- 3R-LaCuO2: r²SCAN+U magnetic moment 0.00 Bohr magnetons per atom
- MgGa(CN2)2(OH) in P1, #1: r²SCANh magnetic moment 0.00 Bohr magnetons per atom
- ScHf4C5 in I4/m: DFT (r2SCAN) magnetic moment 0.00 Bohr magnetons per atom
- Sr3Nb3Mo4Se14F3 in P-6: DFT (r2SCAN) magnetic moment 0.00 Bohr magnetons per atom
- Nb6Bi2O in P-4m2, #115: r²SCAN+rVV10 magnetic moment 0.00 Bohr magnetons per atom
- PmPd2Tl in Fm-3m, #225: DFT (r2SCAN) (remark: 4f moments left out) magnetic moment 0.00 Bohr magnetons per atom
- LaNpO4 in R-3m, #166: r²SCAN+U (remark: the magnetic order is undecided) magnetic moment 0.33 Bohr magnetons per atom
- LaCu2O4 in Cmmm, #65: DFT (r2SCAN) (remark: the magnetic order is undecided) magnetic moment 0.00 Bohr magnetons per atom
- ErOCl in R-3m, #166: r²SCAN+rVV10 (remark: 4f moments left out) magnetic moment 0.00 Bohr magnetons per atom
- orthorhombic SnS in Pnma, #62: r²SCAN+D4 magnetic moment 0.00 Bohr magnetons per atom
- Zn5(NO3)2(OH)8·2H2O in C2/m: r²SCAN+rVV10 magnetic moment 0.00 Bohr magnetons per atom
- Ba3La2Ge2S4 in R-3m, #166: r²SCAN+rVV10 magnetic moment 0.00 Bohr magnetons per atom
- BeGeN2 in P-4m2, #115: hybrid DFT (HSE06) magnetic moment 0.00 Bohr magnetons per atom
- NiGeO3 in Pnma, #62: r²SCAN+U magnetic moment 0.00 Bohr magnetons per atom
- PbSb in P63/mmc: DFT (r2SCAN) magnetic moment 0.00 Bohr magnetons per atom
- PtSe2 in R-3m, #166: HSE06+D3 magnetic moment 0.00 Bohr magnetons per atom
- In4S3 in C2/m, #12: DFT (r2SCAN) magnetic moment 0.00 Bohr magnetons per atom
- CaHgSiS4 in Ama2: r²SCAN+rVV10 magnetic moment 0.00 Bohr magnetons per atom
- Hf2WTe2 in I4/mmm, #139: optB88-vdW magnetic moment 0.00 Bohr magnetons per atom
- NiP2 in Pnnm, #58: DFT (r2SCAN) magnetic moment 0.00 Bohr magnetons per atom
- HfTaCN in P-3m1, #164: DFT (r2SCAN) magnetic moment 0.00 Bohr magnetons per atom
- Ca2InPb in Fm-3m, #225: DFT (r2SCAN) magnetic moment 0.00 Bohr magnetons per atom
- SnSb2 in P4/nmm, #129: r²SCAN+rVV10 magnetic moment 0.00 Bohr magnetons per atom
- FeAlO2(OH)2 in Pmn21, #31: r²SCAN+rVV10 magnetic moment 0.00 Bohr magnetons per atom